DFT results

In2TeS2 [Cc] | r²SCAN+rVV10 | hole self-trapping energy: 0.217 eV | self-trapped hole (STH) level above Ev: 0.88 eV
BiAlTeO6 [P-31c] | DFT (r2SCAN) (remark: no self-trapped carrier was found) | hole self-trapping energy: 0.00 eV
CuZn2GaTe4 [I-42m] | r²SCAN+rVV10 (remark: no self-trapped carrier was found) | hole self-trapping energy: 0.00 eV
AgIn2SbTe2 [I-4m2] | DFT (r2SCAN) (remark: no self-trapped carrier was found) | hole self-trapping energy: 0.00 eV
NdZnAsO [P4/nmm] | DFT (r2SCAN) (remark: no self-trapped carrier was found) | hole self-trapping energy: 0.00 eV
NaNbO2 [P63/mmc] | DFT (r2SCAN) (remark: no self-trapped carrier was found) | hole self-trapping energy: 0.00 eV
CsYSe2 [R-3m] | DFT (r2SCAN) (remark: no self-trapped carrier was found) | hole self-trapping energy: 0.00 eV
MgZnSnO4 [P4122] | DFT (r2SCAN) | hole self-trapping energy: 0.411 eV | self-trapped hole (STH) level above Ev: 1.48 eV
Al2GeSe [I-42d] | DFT (r2SCAN) (remark: no self-trapped carrier was found) | hole self-trapping energy: 0.00 eV
CuGa3As2Te2 [P-4m2] | DFT (r2SCAN) (remark: no self-trapped carrier was found) | hole self-trapping energy: 0.00 eV
γ-CuI [F-43m] | r²SCAN+rVV10 (remark: no self-trapped carrier was found) | hole self-trapping energy: 0.00 eV
mullite-type Al5O6(BO3) | DFT (r2SCAN) | hole self-trapping energy: 1.17 eV | self-trapped hole (STH) level above Ev: 2.64 eV